Simulation summary

formula; symmetry; functional; result
ZnMn3O10; P1; r²SCAN+U+rVV10; saturation magnetization 0.53 T
Na₃GdF₇; P1; r2SCAN; saturation magnetization 0.45 T
VWO4; Cmcm; r²SCAN+U; saturation magnetization 0.53 T
Rb₂LiNpCl₆; C2/m; r²SCAN+rVV10; saturation magnetization 0.17 T
Li4SnOsO6; C2; r2SCAN; saturation magnetization 0.20 T
Rb₂Cu₃CrF₁₂; C2/m; r²SCAN+U; "saturation magnetization 0.044 T; spin polarisation P(EF) 58 %"
SrF₃; Cmcm; r2SCAN; saturation magnetization 0.20 T
Ti₃Cu₂Zn; P2/m; r2SCAN; "saturation magnetization 0.39 T; spin polarisation P(EF) 19 %"
BaYCr₂O₈; C2; r²SCAN+U; saturation magnetization 0.056 T
NaFeIO6; P312; r2SCAN; saturation magnetization 0.21 T